Calculations on CoNi2Ga (space group P4/mmm) (-3% uniaxial deformation along [001]) with DFT-HSE06 (remark: doubtful) yield a strain energy per atom of -29.02 meV per atom and a uniaxial tensile stress (negative in compression) of 0.181 GPa.
With DFT-r2SCAN, we obtain for TaNb3As2P2 (space group Cm) (under biaxial strain of -3.6% in the (001) plane, other dimensions fixed) a strain energy per atom of 61.47 meV per atom and an average in-plane stress (σ_xx + σ_yy)/2 (tensile > 0) of -17.75 GPa.
Calculations on ordered Sn0.5Si0.5O2 (space group Cmmm) (applied [001]–[010] shear of +1.5%) with PET-OMat-S (machine-learned potential) yield a strain energy per atom of 0.520 meV per atom and a shear stress σ_s of 1.084 GPa.
With DFT-PBEsol, we obtain for La3CuSnSe7 (space group P6_3) (-4.5% uniaxial deformation along [11-20]) a strain energy per atom of 11.54 meV per atom and a uniaxial tensile stress (negative in compression) of -2.911 GPa.
Calculations on Cs2AuAs (space group Cmcm) ((001) biaxial strain, ε = -0.75%) with AM05 yield a strain energy per atom of 0.440 meV per atom and an average in-plane stress (σ_xx + σ_yy)/2 (tensile > 0) of -0.237 GPa.
Calculations on ordered MgS0.25Se0.75 (space group Pm-3m) (under uniaxial strain of -1.5% in the [001] direction, other dimensions fixed) with DFT-PBEsol yield a strain energy per atom of 1.966 meV per atom and a uniaxial tensile stress (negative in compression) of -2.168 GPa.
Calculations on PtSeSO8 (space group Cm) ((010) biaxial strain, ε = -1.6%) with rev-vdW-DF2 yield a strain energy per atom of 1.336 meV per atom and an average in-plane stress (σ_xx + σ_yy)/2 (tensile > 0) of -0.906 GPa.
Calculations on ZrFeRhGa (space group F-43m) ((001) biaxial strain, ε = +0.75%) with DFT-HSE06 yield a strain energy per atom of 1.790 meV per atom and an average in-plane stress (σ_xx + σ_yy)/2 (tensile > 0) of 2.621 GPa.
With SevenNet-l3i5 (machine-learned potential), we obtain for LiAgGa2S4 (space group I-42m) (-1.2% biaxial strain in the (001) plane) a strain energy per atom of 1.405 meV per atom and an average in-plane stress (σ_xx + σ_yy)/2 (tensile > 0) of -0.892 GPa.
Calculations on ilmenite-type ZnSnO3 (space group R-3) (+3.6% uniaxial strain along [0001], other dimensions held) with PET-MAD-S 1.6 (machine-learned potential) yield a strain energy per atom of 9.901 meV per atom and a uniaxial tensile stress (negative in compression) of 7.514 GPa.
With DFT-r2SCAN, we obtain for Ga4PAsSb2 (space group Pmm2) (+0.75% uniaxial deformation along [010]) a strain energy per atom of 0.461 meV per atom and a uniaxial tensile stress (negative in compression) of 0.790 GPa.
Calculations on In4S4TeSe (space group Imm2) (applied [010]–[001] shear of +1.5%) with DFT-PBEsol yield a strain energy per atom of 0.263 meV per atom and a shear stress σ_s of 0.182 GPa.
With HSE12s, we obtain for GeSi8C (space group R3m) (under biaxial strain of +1.5% in the (10-10) plane, other dimensions fixed) a strain energy per atom of 6.628 meV per atom and an average in-plane stress (σ_xx + σ_yy)/2 (tensile > 0) of 3.769 GPa.
Calculations on Cu2InAlSe4 (space group I-4) ((001) biaxial strain, ε = -0.75%) with DFT-PBEsol yield a strain energy per atom of 0.573 meV per atom and an average in-plane stress (σ_xx + σ_yy)/2 (tensile > 0) of -0.544 GPa.
Calculations on zinc blende MgSe (under biaxial strain of +2.25% in the (111) plane, other dimensions fixed) with DFT-r2SCAN yield a strain energy per atom of 9.262 meV per atom and an average in-plane stress (σ_xx + σ_yy)/2 (tensile > 0) of 2.442 GPa.
Calculations on PtIr2Cu3 (space group P-6m2) ((0001) biaxial strain, ε = +2.25%) with MACE-MPA-0 (machine-learned potential) yield a strain energy per atom of 18.32 meV per atom and an average in-plane stress (σ_xx + σ_yy)/2 (tensile > 0) of 9.092 GPa.
With r2SCAN+D3(BJ), we obtain for Sn3PtS6Se2 (space group P3m1) (-2.4% uniaxial deformation along [11-20]) a strain energy per atom of 5.486 meV per atom and a uniaxial tensile stress (negative in compression) of -3.243 GPa.
Calculations on Ga2BP3 (space group Cmc2_1) (under uniaxial strain of +1.5% in the [010] direction, other dimensions fixed) with MS0 yield a strain energy per atom of 2.815 meV per atom and a uniaxial tensile stress (negative in compression) of 3.160 GPa.
With HISS, we obtain for AsTe2 (space group C2/m) (applied [001]–[010] shear of +4.5%) (remark: doubtful: this method may have relaxed the cell to another structure than the given one) a strain energy per atom of -9.140 meV per atom and a shear stress σ_s of 0.022 GPa.
With DFT-PBEsol, we obtain for CsYIn2I4Br2 (space group P1) (under uniaxial strain of +2% in the [001] direction, other dimensions fixed) a strain energy per atom of 0.717 meV per atom and a uniaxial tensile stress (negative in compression) of 0.262 GPa.
With r2SCAN+D3(BJ), we obtain for Mg2Al2Te4Se (space group P-3m1) (-1% uniaxial deformation along [1-100]) a strain energy per atom of 0.581 meV per atom and a uniaxial tensile stress (negative in compression) of -0.659 GPa.
With DFT-PBEsol, we obtain for BeCN2 (space group I-4m2) (+3% biaxial strain in the (001) plane) a strain energy per atom of 8.394 meV per atom and an average in-plane stress (σ_xx + σ_yy)/2 (tensile > 0) of 4.966 GPa.
Calculations on BeZn3S4 (space group P-43m) (+1.6% uniaxial strain along [001]) with DFT-PBEsol yield a strain energy per atom of 0.962 meV per atom and a uniaxial tensile stress (negative in compression) of 1.168 GPa.
Calculations on Hf2S (space group P6_3/mmc) ((10-10) biaxial strain, ε = +2.4%) with DFT-PBEsol yield a strain energy per atom of 16.95 meV per atom and an average in-plane stress (σ_xx + σ_yy)/2 (tensile > 0) of 5.901 GPa.
With DFT-PBEsol, we obtain for AlGa2PAs2 (space group I-4m2) (under uniaxial strain of +3% in the [100] direction, other dimensions fixed) a strain energy per atom of 8.342 meV per atom and a uniaxial tensile stress (negative in compression) of 3.965 GPa.
Calculations on CaMg2N2 (space group P-3m1) (-0.75% uniaxial strain along [0001]) with CHGNet 0.3.0 (machine-learned potential) yield a strain energy per atom of 0.253 meV per atom and a uniaxial tensile stress (negative in compression) of -0.792 GPa.
With DFT-HSE06, we obtain for SnPbGe2 (space group Pmc2_1) ((001) biaxial strain, ε = -0.8%) a strain energy per atom of 1.317 meV per atom and an average in-plane stress (σ_xx + σ_yy)/2 (tensile > 0) of -0.889 GPa.
With GFN1-xTB (tight binding), we obtain for zinc blende AlAs (space group F-43m) ((111) biaxial strain, ε = -2%) a strain energy per atom of 7.419 meV per atom and an average in-plane stress (σ_xx + σ_yy)/2 (tensile > 0) of -2.810 GPa.
Calculations on Mg3ZnO4 (space group Pm-3m) (-4.5% uniaxial strain along [111], other dimensions held) with rigid-ion Morse (force field) yield a strain energy per atom of 19.76 meV per atom and a uniaxial tensile stress (negative in compression) of -15.27 GPa.
With DFT-PBEsol, we obtain for ordered AlAs0.4P0.6 (space group R3m) (under biaxial strain of +1.5% in the (0001) plane, other dimensions fixed) a strain energy per atom of 5.783 meV per atom and an average in-plane stress (σ_xx + σ_yy)/2 (tensile > 0) of 2.799 GPa.
Calculations on LiNbO3-type MgTiO3 (space group R3c) (under uniaxial strain of +2% in the [11-20] direction, other dimensions fixed) with DFT-PBEsol yield a strain energy per atom of 3.920 meV per atom and a uniaxial tensile stress (negative in compression) of 6.084 GPa.
With r2SCAN+D3(BJ), we obtain for Ra2AsI (space group R-3m) (-1% uniaxial strain along [11-20]) a strain energy per atom of 0.463 meV per atom and a uniaxial tensile stress (negative in compression) of -0.327 GPa.